According to r2SCAN ΔSCF on r2SCAN+rVV10 geometries, an O atom (bonded to H and C, and to 2 La of the surface) of intact adsorbed HCOOH on bare (0001)-oriented slab of hexagonal La₂O₃ (surface coverage 0.83 nm⁻²) (remark: its lab check passed, but had no case like this; at best metastable, as a reacted form is lower; a bond of the surface opens; a little less sure, as it converged slowly) has an O 1s binding energy (referenced to the vacuum level of the adsorbate-free surface, calibrated to one measured line) of 537.00 eV. According to HSE06 ΔSCF on r2SCAN+rVV10 geometries, a surface O atom (bonded to Ti, and to Ti of the adsorbate; 0.1 Å below the adsorbate-free surface's top heavy atom; one of 2 alike) beside the adsorbed product of the step O-H* + O-Ti(NEt2)3* → (O)2Ti(NEt2)2* + HNEt2 (earlier: Ti(NEt2)4 binds at O-H and loses NEt2 as HNEt2) on hydroxylated (001) surface of anatase TiO₂ with 4.7 terminal OH groups per nm² (surface coverage 0.78 nm⁻²) (remark: its lab check passed, but had no case like this; the real surface's full reconstruction is left out; the product may have lower forms) has an O 1s binding energy (referenced to the vacuum level of the adsorbate-free surface, calibrated to one measured line) of 535.72 eV and an O 1s core-level shift with respect to the substrate line of -0.04 eV. According to r2SCAN ΔSCF on r2SCAN+rVV10 geometries, a surface O atom (bonded to Hf, and to W of the adsorbate; 1.1 Å above the adsorbate-free surface's top heavy atom) beside intact adsorbed WF6 on pristine (001) facet of m-HfO₂ (surface coverage 0.95 nm⁻²) (remark: its lab check passed, but had no case like this; the surface is metastable, as it has a lower form; at best metastable, as a reacted form is lower; a bond of the surface opens; less sure, as electrons probably drifted into a level that the hole pulls down) has an O 1s binding energy (referenced to the vacuum level of the adsorbate-free surface, calibrated to one measured line) of 537.98 eV, an O 1s core-level shift with respect to the substrate line of 1.93 eV and a final-state relaxation term in BE(O 1s) − BE(substrate O 1s) of 0.10 eV. At the r2SCAN ΔSCF level, an added O atom (bonded to 1 Hf at 2.04 Å and 3 Ti at 2.13 to 2.15 Å; 1.2 Å outside the electrode's outer plane that the polarization points towards) at interstitial O (1.2 Å outside the electrode's outer plane that the polarization points towards) in a stack of orthorhombic Hf₀.₅Zr₀.₅O₂ slab between the (111) surfaces of two TiN electrodes, with a further 5.6 O atoms per square nanometre (remark: atoms' shifts narrowly missed their lab check; one small model of the interface; the oxide has a head-to-head domain wall; includes a wider rearrangement of the stack; atoms move off their sites; the oxide's binding energies are probably too high) shows a Fermi-level-referenced O 1s binding energy (calibrated with one measured line) of 531.40 eV. According to RPBE ΔSCF on r2SCAN+rVV10 geometries, an O atom (in C4O4W; bonded to C, and to Co of the surface) of the adsorbed product of the step W(CO)5* → W(CO)4* + CO* (earlier: W(CO)6 dissociates at its bond to CO) on adsorbate-free Co (0001) facet (surface coverage 1.19 nm⁻²) (remark: its lab check passed, but had no case like this; the product may have lower forms) has an O 1s BE (vs. E_F, one-point calibration to experiment) of 531.01 eV. According to HSE06 ΔSCF on r2SCAN+rVV10 geometries, a surface O atom (bonded to H and Si, and to Hf of the adsorbate; level with the adsorbate-free surface's top heavy atom) beside the adsorbed product of the step O-Hf(NEt2)3* + H → O-Hf(NEt2)2* + HNEt2 (earlier: Hf(NEt2)4 binds at O-H and loses NEt2 as HNEt2) on low-cristobalite SiO₂ (101) facet terminated by single silanols at 4.9/nm² (surface coverage 0.61 nm⁻²) (remark: its lab check passed, but had no case like this; the product may have lower forms) has an O 1s binding energy (referenced to the vacuum level of the adsorbate-free surface, calibrated to one measured line) of 538.84 eV and an O 1s core-level shift with respect to the substrate line of 0.89 eV. At the HSE06 ΔSCF on r2SCAN+rVV10 geometries level, a surface O atom (bonded to 2 Al, and to In of the adsorbate; 0.1 Å above the adsorbate-free surface's top heavy atom) beside reacted InMe3 (split into C2H6In (on O) and CH3 (on Al)) on clean surface of Al₂O₃ in the amorphous phase (surface coverage 0.90 nm⁻²) (remark: its lab check passed, but had no case like this; one small patch, and a learned potential made the glass; other products may be lower) shows an O 1s binding energy (referenced to the vacuum level of the adsorbate-free surface, calibrated to one measured line) of 535.96 eV and an O 1s core-level shift with respect to the substrate line of -0.87 eV. According to PBEsol ΔSCF on r2SCAN+rVV10 geometries, an O atom (bonded to H and C, and to Al of the surface) of intact adsorbed iPrOH on bare Al(111) (coverage 0.91 per nm²) (remark: its lab check passed, but had no case like this) has an O 1s BE (vs. E_F, one-point calibration to experiment) of 534.04 eV. According to RPBE ΔSCF on r2SCAN+rVV10 geometries, an O atom (in C6MoO5; bonded to C; one of 4 alike) of reacted Mo(CO)6 (split into C6MoO5 (on Si and Ti) and O (on Si and Ti)) on bare C54-TiSi2(001) (coverage 0.64 per nm²) (remark: its lab check passed, but had no case like this; the thin slab distorts; the surface is metastable, as it has a lower form; other products may be lower) has an O 1s BE (vs. E_F, one-point calibration to experiment) of 532.46 eV. According to HSE06 ΔSCF on r2SCAN+rVV10 geometries, a surface O atom (bonded to 2 H and Ga; donating an H bond to O; 0.2 Å below the adsorbate-free surface's top heavy atom) beside reacted HCOOH (split into CHO2 (on Ga) and H (on O)) on (010) β-Ga₂O₃ hydroxylated to 5.8 bridging and 5.8 terminal OH/nm² (surface coverage 0.73 nm⁻²) (remark: its lab check passed, but had no case like this; other products may be lower) has an O 1s binding energy (referenced to the vacuum level of the adsorbate-free surface, calibrated to one measured line) of 538.55 eV and an O 1s core-level shift with respect to the substrate line of 2.80 eV. According to PBEsol ΔSCF on r2SCAN+rVV10 geometries, an O atom (in C12H10Co2O6; bonded to C, and to Al of the surface; O-C 1.19 Å, O-surface Al 2.02 Å) of reacted dicobalt hexacarbonyl tert-butylacetylene (rearranged) on AlN(10-10) (clean surface) (surface coverage 0.59 nm⁻²) (remark: its lab check passed, but had no case like this; other products may be lower; less sure, as electrons probably drifted into a level that the hole pulls down) has an O 1s binding energy (referenced to the vacuum level of the adsorbate-free surface, calibrated to one measured line) of 538.72 eV. At the r2SCAN ΔSCF on r2SCAN+rVV10 geometries level, an O atom (bonded to 2 Si of the surface; O-surface Si 1.62 to 1.64 Å) of reacted O3 (split into 2 × O (on Si) and O (on Ge and Si)) on (100)-oriented Si₀.₅Ge₀.₅ in the 2×1 dimer reconstruction with one chemisorbed Cl at every dimer atom (surface coverage 0.82 nm⁻²) (remark: one random arrangement of the alloy; other products may be lower) shows an O 1s binding energy (referenced to the vacuum level of the adsorbate-free surface, calibrated to one measured line) of 537.24 eV. According to PBEsol ΔSCF on r2SCAN+rVV10 geometries, a surface O atom (bonded to Zn, and to Sn of the adsorbate; accepting an H bond from O; 0.5 Å above the adsorbate-free surface's top heavy atom) beside the adsorbed product of the step O-Sn(iPr)(NMe2)2* + H2O → O-Sn(iPr)(NMe2)(OH)* + HNMe2 (earlier: Sn(iPr)(NMe2)3 binds at O-H and loses NMe2 as HNMe2) on hydroxylated w-ZnO(0001) with a bridging OH coverage of 5.6 nm⁻² (surface coverage 0.92 nm⁻²) (remark: its lab check passed, but had no case like this; the slab has an unscreened polarization field; the slab's own field lowers the top's lines by roughly 0.2 eV against the substrate's; the product may have lower forms) has an O 1s binding energy (referenced to the vacuum level of the adsorbate-free surface, calibrated to one measured line) of 532.41 eV and an O 1s core-level shift with respect to the substrate line of -1.12 eV. At the r2SCAN ΔSCF on r2SCAN+rVV10 geometries level, an O atom (in C2H3O2; bonded to C; accepting an H bond from O) of the adsorbed product of the step OH* + AcOH → OAc* + H2O on hydroxylated rutile SnO₂(110) slab, 4.7 terminal OH and 4.7 μ-OH per nm² (surface coverage 0.78 nm⁻²) (remark: its lab check passed, but had no case like this; the product may have lower forms) shows an O 1s binding energy (referenced to the vacuum level of the adsorbate-free surface, calibrated to one measured line) of 537.06 eV, an O 1s core-level shift with respect to the substrate line of 1.06 eV, an O 1s XPS shift due to initial-state effects, measured from the substrate's own peak of -0.28 eV and a final-state relaxation term in BE(O 1s) − BE(substrate O 1s) of 1.34 eV. At the r2SCAN ΔSCF on r2SCAN+rVV10 geometries level, a surface O atom (bonded to H, and to Si of the adsorbate; donating an H bond to O; 0.2 Å above the adsorbate-free surface's top heavy atom) beside reacted SiHCl3 (split into Cl3HOSi (with OH from the slab, with no bond to the surface) and H (on Ge)) on Ge(100)-(2×1):H,OH with one of each on every dimer and all OH along the same edge of the row (surface coverage 0.78 nm⁻²) (remark: its lab check passed, but had no case like this; other products may be lower) shows an O 1s binding energy (referenced to the vacuum level of the adsorbate-free surface, calibrated to one measured line) of 536.94 eV. At the r2SCAN ΔSCF on r2SCAN+rVV10 geometries level, a surface O atom (bonded to Ga and In; 1.2 Å below the adsorbate-free surface's top heavy atom) beside the adsorbed product of the step O-H* + O-AlMe(OiPr)* → (O)2Al(OiPr)* + CH4 (earlier: AlMe2(OiPr) monomer binds at O-H and loses Me as CH4) on amorphous InGaZnO₄ with 6.9 OH groups/nm² (surface coverage 0.86 nm⁻²) (remark: its lab check passed, but had no case like this; one small patch, and a learned potential made the glass; the surface is metastable, as it has a lower form; the product may have lower forms) shows an O 1s binding energy (referenced to the vacuum level of the adsorbate-free surface, calibrated to one measured line) of 533.93 eV, an O 1s core-level shift with respect to the substrate line of -0.61 eV, an O 1s XPS shift due to initial-state effects, measured from the substrate's own peak of -0.84 eV and a final-state relaxation term in BE(O 1s) − BE(substrate O 1s) of 0.23 eV.